Computed values

HISS run on Ga dangling bond (backed by three N) after H addition, near the interface of SiO2 on the polar faces of Al0.25Ga0.75N, 0.6 Å into Al0.25Ga0.75N from its metal-face (0001) plane, which forms interface 1 with SiO2 (remark: one site in one model; a lower structure may be missing; not checked against measurements) finished: passivation reaction energy relative to H2 molecules, with the Fermi level at Al0.25Ga0.75N midgap (negative if exothermic) = 0.08 eV
r²SCAN run on H-containing B_Si complex near the interface of HfO2/SiO2 on Si0.75Ge0.25(001) coherently strained to Si, 7.3 Å into the Si0.75Ge0.25 from interface 1, its upper (001) face against SiO2 (remark: one site in one model; not checked against measurements) finished: passivation reaction energy relative to H2 molecules, with the Fermi level at Si0.75Ge0.25 midgap (negative if exothermic) = 0.67 eV
HISS run on an N vacancy with added 2 H near the interface of Si3N4 on the polar faces of GaN, 1.4 Å into the GaN from interface 1, the Ga face, (0001), of GaN against Si3N4 (remark: one site in one model; the passivant doesn't stay bonded at the defect; its depth differs with its charge; not checked against measurements) finished: passivation reaction energy relative to H2 molecules, with the Fermi level at GaN midgap (negative if exothermic) = -0.45 eV
r²SCAN run on V_Si decorated with H near the a-SiO2/a-InGaZnO4 interface, at a depth of 1.8 Å in amorphous SiO2 from interface 1 (remark: one site in one model; includes a wider rearrangement of the stack; not checked against measurements) finished: E_reaction (passivation, H2 reservoir) at EF = E_midgap of amorphous InGaZnO4, negative for exothermic = -2.86 eV
r²SCAN run on V_O + 2H defect close to the β-Ga2O3(-201)/amorphous Al2O3 interface, at a depth of 3.1 Å in amorphous Al2O3 from interface 1 (remark: one site in one model; a lower structure may be missing; the passivant doesn't stay bonded at the defect; its depth differs with its charge; not checked against measurements) finished: passivation reaction energy (negative if exothermic) exchanging atoms with H2 molecules (Fermi level at mid-gap of β-Ga2O3) = -1.30 eV
HSE run on C vacancy with added H near the interface of nitrided SiO2 on the polar faces of 4H-SiC, 3.8 Å into 4H-SiC from interface 1, Si face (0001) of 4H-SiC against nitrided SiO2 (remark: one site in one model; not checked against measurements) finished: defect passivation energy (products minus reactants) for a molecular H2 reservoir, with EF midway between the VBM and CBM of 4H-SiC = -0.29 eV
HSE run on H-decorated O vacancy near the interface of amorphous Hf0.5Zr0.5O2 on amorphous SiO2, at a depth of 0.3 Å in amorphous Hf0.5Zr0.5O2 from interface 1 (remark: one site in one model; a lower structure may be missing; not checked against measurements) finished: E_reaction (passivation, H2 reservoir) at EF = E_midgap of amorphous Hf0.5Zr0.5O2, negative for exothermic = -0.33 eV
HISS run on an S vacancy with added H near the interface of amorphous HfO2 on monolayer MoS2, 1.5 Å into the monolayer MoS2 from interface 1 (remark: one site in one model; the passivant doesn't stay bonded at the defect; a broken-symmetry spin state; its depth differs with its charge; not checked against measurements) finished: passivation ΔE referenced to molecular H2, midgap Fermi level of single-layer MoS2, negative if exothermic = -1.77 eV
HISS run on O dangling bond (backed by one Si) with added H near the interface of SiO2 on Si(110) (model 2), at a depth of 3.6 Å in amorphous SiO2 from interface 2 (remark: one site in one model; a lower structure may be missing; the same calculation in HSE06 missed its lab check) finished: passivation energy relative to H2 molecules (negative if exothermic) with the Fermi level at Si midgap = -2.53 eV
HSE run on W_Ga + H near the interface of amorphous HfO2 on amorphous InGaZnO4, at a depth of 6.1 Å in amorphous InGaZnO4 from interface 1 (remark: one site in one model; includes a wider rearrangement of the stack; an unsure charge correction; not checked against measurements) finished: E_reaction (passivation, H2 reservoir) at EF = E_midgap of amorphous InGaZnO4, negative for exothermic = -1.98 eV